Simulation summary

crystal; space group; case; method; remark; result
gas-phase dissociative ionization e⁻ + Sn(SiMe3)Cl3 → SnCl3 + SiMe3⁺ + 2 e⁻; -; -; ωB97M-V//ωB97X-D3(BJ); not checked against measurements; Eth (thermochemical, 0 K) 9.23 eV
interstitial H in amorphous Ga2O3; -; charge -1, with H bonded to Ga at 1.52 Å, and 2.38 Å from the nearest O; r²SCAN; "a learned potential made the glass; this method's wavenumbers just missed their lab check"; "highest H vibrational frequency in the harmonic approximation 2121 1/cm; Bader charge on H -0.35 e"
amorphous phase of SiO2; -; one Ar atom, at the transition state in the bottleneck of one simulation cell, within a ring of 7 Si and 7 O, centered 2.08 Å from the nearest atom of the unperturbed glass, shortest contact Ar···O 2.70 Å; r2SCAN+rVV10; a learned potential made the glass; "Ar Bader charge -0.01 e; greatest distance moved by any atom of the glass 0.69 Å; deformation energy of the glass 0.49 eV"
tetragonal (P42/nmc) ZrO2 with Al on 6.25% of the cation sites and compensating vacancies on 1.56% of the O sites; -; clamped to the polar phase's (001) plane at -1% biaxial strain, in its own lowest orientation, one quasi-random Zr30Al2O63 cell; r²SCAN; the same calculation in r2SCAN+rVV10 missed its lab check; "εr^S (static, mean) 41.6; static εzz at fixed strain, z along the film normal and the fourfold axis normal to z 54.2; lowest eigenvalue of the clamped static dielectric tensor 18.9; intermediate principal value of the clamped static dielectric tensor 51.1; largest principal static εr at constant strain 54.8"
In-Ga-Zn oxide (amorphous, 1:1:2 metal atomic ratio); -; "H atom (neighbours Ga at 1.55 Å (which has 3 O), Zn at 1.97 Å (4 O); nearest O at 2.44 and 2.79 Å) at an O vacancy holding one H (charge -1; as H on metal; the missing O was bonded to 2 Ga and 1 Zn; nearest metals Ga at 1.6 Å, Zn at 2.0 Å, In at 3.0 Å, Zn at 3.2 Å and Zn at 3.4 Å)"; r²SCAN; "such values missed their lab check, which had only other elements; a learned potential made the glass; it may ionize in a larger cell; metals trap two of the electrons, and in HSE06 such forms are almost never as stable as charge +1; includes a lasting rearrangement of the glass"; "²H quadrupole coupling constant C_Q 0.080 MHz; asymmetry ηQ of the quadrupole coupling tensor 0.11"
reaction Pt(MeCp)(CH3)3(g) + SiH2I2(g) → PtSi(s) + cyclo[C(CH2)CHCHCHCH](g) + 3/2 C2H4(g) + 2 H2(g) + 2 HI(g); -; -; optB88-vdW//rev-vdW-DF2; this method missed its lab check, putting depositions too far uphill; "ΔE_rxn (electronic) 1.51 eV; ΔG_rxn (200 °C, each gas at 1 bar) -1.75 eV; ΔG_rxn (300 °C, each gas at 1 bar) -2.31 eV; ΔG_rxn (400 °C, each gas at 1 bar) -2.86 eV"
gas-phase reaction Ag(hfac)(N2) → Ag(hfac) + N2; -; hfac: hexafluoroacetylacetonato; ωB97M(2)//PBE0-D3(BJ); not checked against measurements; ΔH_diss(298 K) of the bond 39.8 kJ mol⁻¹
F at the coherent interface of W(001) with TiN(001); -; most stable interstitial site, one solute atom per 0.80 nm², matched at 1:1 surface cells, rotated by 0°, TiN strained by 5.9% and 5.9%; r²SCAN; "not checked against measurements; an idealized interface, with no sites tried inside the TiN; a lower, rearranged form isn't counted"; E_seg relative to a substitutional site in bulk W (negative if bound) -2.11 eV
gaseous Ru(dmbd)(CO)2; -; name: dicarbonyl(2,3-dimethylbutadiene)ruthenium; binary-encounter-Bethe (BEB) theory on Hartree-Fock orbitals with an ωB97M-V threshold; "not checked against measurements; Hartree-Fock's electronic state may differ from DFT's"; "total cross section for ionization by electron impact at 50 eV 22.7 Å²; total cross section for ionization by electron impact at 70 eV 24.5 Å²; total cross section for ionization by electron impact at 100 eV 24.3 Å²; total cross section for ionization by electron impact at 200 eV 19.9 Å²; total cross section for ionization by electron impact at 500 eV 11.9 Å²; total cross section for ionization by electron impact at 1000 eV 7.31 Å²"
a-InZnO (In:Zn = 1:3); -; "In atom (bonded to 6 O; 3.86 Å from the defect) at interstitial H (charge -1; as a hydroxyl; nearest metals Zn at 2.3 Å, Zn at 2.3 Å, Zn at 2.4 Å, Zn at 2.5 Å and Zn at 2.7 Å)"; r²SCAN; "such values missed their lab check, which had only other elements; a learned potential made the glass; it may ionize in a larger cell; metals trap two of the electrons, and in HSE06 such forms are almost never as stable as charge +1; includes a lasting rearrangement of the glass"; "¹¹⁵In quadrupolar coupling constant C_Q 62 MHz; asymmetry ηQ of the quadrupole coupling tensor 0.61"
the gas-phase dissociation WCl5(NHMe2)⁺ → WCl4(NHMe2) + Cl⁺; -; -; ωB97M-V//ωB97X-D3(BJ); "not checked against measurements; far from the other functionals"; E_diss at 0 K 7.33 eV
the aqueous cleavage of the Si-N bond of Si(NH2)3-NHSi(CH3)3 (a cluster model of SiCN) by HF with H3O⁺; -; 3 further explicit waters, etchant at 1 mol/L, its parts already together, a second alternative to the lowest path found, associative path; r2SCAN-D4/SMD//B3LYP-D4; "this method missed its lab check; ωB97M-V's Si-N barriers are far below those from measured etch rates"; largest free energy barrier at 25 °C measured from the reactants or any preceding minimum 49.4 kJ mol⁻¹
amorphous Si3N4 (NH2: 4.3 nm⁻², NH: 4.3 nm⁻²); -; Si atom (bonded to H and 3 Cl, and to N of the surface) of intact adsorbed SiHCl3, adsorbate coverage of 0.86 per nm²; r2SCAN ΔSCF on r2SCAN+rVV10 geometries; "not checked against measurements; one small patch, and a learned potential made the glass; the surface is metastable, as it has a lower form"; "shift in silicon 2p3/2 binding energy from that of silicon bonded to H and 3 Cl in SiHCl3 vapour -2.68 eV; initial-state part of the Si 2p3/2 shift (relative to Si bonded to H and 3 Cl in gaseous SiHCl3) -1.27 eV; final-state (screening) part of the Si 2p3/2 shift (relative to Si bonded to H and 3 Cl in gaseous SiHCl3) -1.41 eV"
surface reaction SiI3CH2CHCH2_ads → CH2CHCH2_ads + SiI3_ads on NiSi2(111), Si termination; -; -; r2SCAN+rVV10//rev-vdW-DF2; "the same calculation in rev-vdW-DF2 missed its lab check; only an estimate, as no saddle converged"; "forward barrier Ea,fwd, referenced to the adsorbed reactant 1.38 eV; transition-state energy referenced to the vapor-phase reactant -0.06 eV"
pristine amorphous HfO2 surface; -; reaction Hf* + 2 BBr3(g) → [2 B in Hf's place, with 2 Br adsorbed]* + HfBr4(g) at a top Hf atom (originally bonded to 5 O), 1.19 nm² surface cell; RPBE//r2SCAN+rVV10; "not checked against measurements; one patch of a glass that a learned potential made; the new atom lies far from the old one's site"; energy of reaction for the conversion -3.96 eV
Si0.5Ge0.5(100)-(2×1), with one H on each dimer atom; -; methylsilane adsorbed, 1.22 nm² cell; transition-state theory on ωB97M-V//r2SCAN+rVV10; "not checked against measurements; one random arrangement of the alloy"; "log10(k_des/s⁻¹) for molecular desorption at 150 °C 12.1; log10(k_des/s⁻¹) for molecular desorption at 250 °C 12.7; log10(k_des/s⁻¹) for molecular desorption at 350 °C 13.0"
(2×1)-reconstructed silicon (100) surface with one fluorine atom bonded to each dimer atom; -; one impact of a neutral 25 eV Ar atom, incident along the normal, on a line that passes 1.31 Å from Si 2.5 Å below the top and 0.63 Å from Si 3.9 Å below the top, slab at 0 K, at the moment of the greatest force on the projectile; r2SCAN molecular dynamics; one trajectory, not a mean; "net force on the projectile 16.1 eV/Å; projectile–Si nearest-neighbor distance 1.79 Å; depth of the incident particle beneath the highest host atom (negative when above) 1.44 Å; E_kin of the projectile 12.63 eV"
AlMeCl2 adsorbed on bare Ru(0001); -; coverage 0.99 per nm², intact; vdW-DF2; "the same calculation in r2SCAN+rVV10 missed its lab check; counts from the monomer, though the vapour can be largely dimers; at best metastable, as a reacted form is lower in r2SCAN+rVV10"; ΔE_ads (negative means binding) -1.41 eV
gas-phase dissociative electron attachment e⁻ + CF3OCF=CF2 → CF3O⁻ + C2F3; -; parent molecule: perfluoro(methyl vinyl ether); PBE0-D3(BJ)//ωB97X-D3(BJ); not checked against measurements; Eth (thermochemical, 0 K) 0.31 eV
chain-C6 adsorbed on Rh(111); -; chain-C6: a chain of bare carbon atoms; RPBE//rev-vdW-DF2; the same calculation in rev-vdW-DF2 missed its lab check; formation energy (reference species: CH4(g), H2(g)) 12.00 eV
gas-phase reaction SiMe(NMe2)3 + HF → SiMeF(NMe2)2 + HNMe2; -; -; r2SCAN-D4//PBE0-D3(BJ); not checked against measurements; 298 K reaction enthalpy -99.5 kJ mol⁻¹
InGaZnO4 (amorphous); -; O atom (neighbours Ga at 1.85 Å (which has 4 O), Zn at 2.05 Å (5 O), In at 2.17 Å (5 O), In at 2.42 Å (5 O)), quenched structure 6, no defects, broadening of 1 eV, energy axis shifted so the ZnO peak matches experiment; LAK with a full core hole on r2SCAN geometries; "not checked against measurements; a learned potential made the glass"; "oxygen K-edge photoabsorption cross section at peak 1 of 4 0.86 Mb; O K-edge XAS peak cross-section (peak 2 of 4) 0.92 Mb; O K-edge XANES intensity at the top of peak 3 of 4 (as a cross section) 0.52 Mb; oxygen K-edge X-ray absorption cross section at peak 4 of 4 0.52 Mb"
an isolated pair of neutral F and Pb atoms; -; lowest electronic state found, relative to the separate atoms; scalar-relativistic PBE0; not checked against measurements; "potential energy of interaction with the atoms 0.25 Å apart 7156.4 eV; potential energy of interaction with the atoms 0.3 Å apart 4611.8 eV; potential energy of interaction with the atoms 0.35 Å apart 3114.1 eV; potential energy of interaction with the atoms 0.4 Å apart 2186.7 eV; potential energy of interaction with the atoms 0.45 Å apart 1576.2 eV; potential energy of interaction with the atoms 0.5 Å apart 1154.7 eV"
gas-phase reaction Ti(NMe2)3(O2CH) → TiH(NMe2)3 + CO2; -; -; r2SCAN-D4//PBE0-D3(BJ); not checked against measurements; 298 K reaction enthalpy 160.6 kJ mol⁻¹
reaction MoO(OH)⁺(g) → MoO(g) + OH⁺(g); -; -; ωB97M-V//ωB97X-D3(BJ); not checked against measurements; E_diss at 0 K 10.07 eV
Cu2O(100) with 5.6 bridging OH per nm² (a model of copper's native oxide); -; reaction O-H* + RuCpEt(CO)2 → O-RuEt(CO)2* + CpH (RuCpEt(CO)2 = dicarbonyl(cyclopentadienyl)(ethyl)ruthenium), 1.43 nm² cell; r2SCAN+rVV10; "this method missed its lab check on barriers; a higher saddle may lie on the way"; "surface reaction barrier starting from the adsorbed state 1.31 eV; transition-state level, with the zero of energy at the separated reactants 0.47 eV"
4H-silicon carbide; #186; boron–boron defect pair (B_C–B_C), 4H polytype, charge -1, spin 1/2, on the quasi-cubic site of C and the quasi-cubic site of C, about Cs symmetry, nucleus: B with 4 Si at 1.92 to 1.96 Å, part of the defect and with the most spin, mean of 2 alike; PBEsol on HSE06 geometries; -; "isotropic ¹¹B hyperfine coupling constant 16.7 MHz; axial part b of the boron-11 hyperfine tensor (where A∥ = a + 2b) 14.0 MHz; CQ(¹¹B) 1.21 MHz; ∫(ρ↑ − ρ↓) dV over the atom's Voronoi cell 0.200 electrons"
melt-quenched SiO2 thin film on CsCl-type OsAl(110); -; film areal density 38×10¹⁴ cm⁻², averaged over 2 structural models, A = 102 Å²; r2SCAN + Boltzmann transport; "this method missed its lab check on pure metals; a learned potential made the layer; the bare face reconstructs in this cell"; "drift-momentum loss fraction 1 − p on electron scattering (specular = 0) 0.777; Δρ·d per surface, thick-film limit, averaged over current directions 8.51 μΩ cm nm; resistivity size-effect coefficient per surface, Δρ × t, thick-film limit, transport along [001] 4.72 μΩ cm nm; resistivity size-effect coefficient per surface, Δρ × t, thick-film limit, transport along [1-10] 12.31 μΩ cm nm"
freestanding (100)-oriented Hf0.5Zr0.5O2 thin film 6 cation layers thick, cut from the ferroelectric orthorhombic Pca2_1 phase; -; c as the polar axis, Hf layers alternating with Zr layers, each surface carrying 1 adsorbed H2O per 26 Å²; one-shot HSE06 on r2SCAN+rVV10 orbitals and geometries; "this method missed its lab check; sensitive to the arrangement of H; the k-mesh can miss a band edge"; "ionization energy (IE) from the bulk VBM at the face with positive polarization charge 7.83 eV; bulk-referenced ionization potential of the negatively polarized surface 8.04 eV"
EtCpH/Ni(111); -; EtCpH: 1-ethylcyclopentadiene; rev-vdW-DF2; this method missed its lab check on binding energies; "Gibbs free energy change on adsorption (harmonic) at 200 °C and 10 Pa -0.43 eV; Gibbs free energy change on adsorption (harmonic) at 300 °C and 10 Pa -0.14 eV; Gibbs free energy change on adsorption (harmonic) at 400 °C and 10 Pa 0.15 eV"
wet-chemical oxidation of the Ge–Ge bond in the germanium model GeH2(OH)-GeH3 with aqueous H2O2 as the oxidant; -; explicit solvation by 3 extra waters, 1 molar etchant, oxidation in more than one elementary step; ωB97M-V/SMD//B3LYP-D4; "this method missed its lab check; ωB97M-V's barriers for Ge and SiGe are far above those from measured etch rates"; "largest free energy barrier at 25 °C measured from the reactants or any preceding minimum 148.3 kJ mol⁻¹; log10(k_Eyring/s⁻¹) per bond at 25 °C with 1 mol/L etchant -13.2; log k2 (Eyring, per bond, k2 in M⁻¹ s⁻¹, 25 °C, infinite dilution) -13.2"
MoP (molybdenum phosphide); #187; -; r2SCAN with spin–orbit coupling; not checked against measurements; "ρ₀λ product along a (constant mean free path approximation) 12.9 ×10⁻¹⁶ Ω m²; ρ₀λ product along c (constant mean free path approximation) 9.16 ×10⁻¹⁶ Ω m²; product of bulk resistivity and electron mean free path, averaged over current directions, with constant mean free path 11.4 ×10⁻¹⁶ Ω m²"